r2SCAN+rVV10 gives Y(BH₄)Br₂ (C2/c) a ΔHf of -0.94 eV per atom.